Task: estimate the PBEsol ΔSCF on r²SCAN+rVV10 geometries result for a Cl atom (bonded to Si, and to Ru of the surface; one of 2 alike) of intact adsorbed Si2Cl6 on clean Ru(0001) (adsorbed at a surface density of 0.99 × 10¹⁴ per cm²) (remark: not checked against measurements; at best metastable, as a reacted form is lower).
Answer: Cl 2p3/2 binding energy plus the adsorbate-free surface's work function minus the 2p3/2 binding energy of Cl bonded to Si in gaseous Si2Cl6 -1.04 eV

Task: estimate the PBEsol ΔSCF on r²SCAN+rVV10 geometries result for a Cl atom (in Cl3HTa; bonded to Ta; Cl-Ta 2.25 Å) of the adsorbed product of the step O-TaCl4* + SiH4 → O-TaHCl3* + SiH3Cl (earlier: TaCl5 binds at O-H and loses Cl as HCl) on α-cristobalite SiO2(101) with 4.9 single silanols per nm² (coverage 0.61 per nm²) (remark: not checked against measurements; the product may have lower forms).
Answer: ΔEB(Cl 2p3/2) vs. the mean for inequivalent Ta-bound Cl in TaCl5(g) -0.31 eV

Q: What does PBEsol ΔSCF on r²SCAN+rVV10 geometries give for a Cl atom (bonded to Al) of intact adsorbed AlCl on clean Cu(111) (adsorbed at a surface density of 1.14 × 10¹⁴ per cm²) (remark: not checked against measurements)?
A: The core-level Cl 2p3/2 binding-energy shift (relative to Cl bonded to Al in gaseous aluminium monochloride, after adding the adsorbate-free surface's work function) is -1.50 eV.

Q: What does r²SCAN ΔSCF on r²SCAN+rVV10 geometries give for a Cl atom (bonded to Mo, and to 3 W of the surface; one of 2 alike) of intact adsorbed MoCl5 on bare W(110) (coverage 0.88 per nm²) (remark: not checked against measurements; may be in another magnetic state; at best metastable, as a reacted form is lower)?
A: The Cl 2p3/2 binding energy plus the adsorbate-free surface's work function minus the 2p3/2 binding energy of Cl bonded to H in gaseous HCl is -2.97 eV, the Cl 2p3/2 binding-energy shift excluding final-state relaxation, relative to Cl bound to H in gaseous HCl and aligned to the vacuum level by adding the adsorbate-free work function is 1.50 eV and the core-hole screening part of the Cl 2p3/2 CLS relative to Cl bonded to H in an isolated HCl molecule, with the pre-adsorption surface work function added to the binding energy is -4.47 eV.